Computed values

[LDA] palladium sulfide (PdS2) in Pbca (remark: doubtful): electronic density of states near the Fermi level (within about 0.4 eV) = 0.210 states/eV per atom
[PBE] barium nickel sulfide (BaNiS2) in P4/nmm, Al replacing Ni, 12.5% Al: electronic density of states near the Fermi level (within about 0.4 eV) = 0.521 states/eV per atom, spin polarization near the Fermi level = -7.38 %, net spin magnetisation per cell = 2.066 Bohr magnetons, max. atomic spin moment m_s = 0.523 Bohr magnetons
[r²SCAN] Ta-V-Mn compound Ta2V3Mn in R-3m, Ti replacing Ta, 25% Ti: electronic density of states near the Fermi level (within about 0.4 eV) = 0.563 states/eV per atom
[PBEsol] rocksalt LaP, Ba replacing La, 1 in 16 (remark: doubtful): electronic density of states near the Fermi level (within about 0.4 eV) = 0.242 states/eV per atom
[PBE] 3R-AgNiO2 in R-3m, Ge substituting for Ni, 25% Ge: electronic density of states near the Fermi level (within about 0.4 eV) = 0.331 states/eV per atom, spin polarization near the Fermi level = 90.52 %, net spin magnetisation per cell = 4 Bohr magnetons, max. atomic spin moment m_s = 1.032 Bohr magnetons
[PBEsol] spinel LiTi2O4 in Fd-3m, Cl substituting for O, 6.25% Cl: electronic density of states near the Fermi level (within about 0.4 eV) = 0.421 states/eV per atom
[LDA] TaIrO4 in Pmn21, Sb substituting for Ta, 25% Sb: electronic density of states near the Fermi level (within about 0.4 eV) = 0.278 states/eV per atom
[LAK] Pt3Ni2PdFeMn in Amm2: electronic density of states near the Fermi level (within about 0.4 eV) = 0.433 states/eV per atom, spin polarization near the Fermi level = -34.04 %, max. atomic spin moment m_s = 3.999 Bohr magnetons
[PBE] ordered SnS1.25Te0.75 in Cm: electronic density of states near the Fermi level (within about 0.4 eV) = 0.247 states/eV per atom
[PBEsol] cubic ZrN, O replacing N, 1 in 27: electronic density of states near the Fermi level (within about 0.4 eV) = 0.315 states/eV per atom
[PBE] titanium ruthenium oxide (TiRu3O8) in Cmmm: electronic density of states near the Fermi level (within about 0.4 eV) = 0.635 states/eV per atom
[PBE] ordered Ta0.5Nb0.5Si2 in P2: electronic density of states near the Fermi level (within about 0.4 eV) = 0.300 states/eV per atom
[PBEsol] ordered TiGe0.25Si1.75 in C2, neutral Ge-on-Ti antisite defect (site 1 of 3), 24-atom cell: electronic density of states near the Fermi level (within about 0.4 eV) = 0.397 states/eV per atom
[PBEsol+D3(BJ)] Ag-Al compound AgAl in Pm, under +1.5% of biaxial strain in the (001) plane (remark: doubtful: the k-mesh, or the interpolation on it, may be too coarse): electronic density of states near the Fermi level (within about 0.4 eV) = 0.318 states/eV per atom
[PBE] NbSiC2 in P3m1, Zr replacing Nb (site 2 of 3), 1 in 9: electronic density of states near the Fermi level (within about 0.4 eV) = 0.351 states/eV per atom
[rev-vdW-DF2] GaBNSb in R3m, neutral B vacancy defect, 28-atom cell: electronic density of states near the Fermi level (within about 0.4 eV) = 0.121 states/eV per atom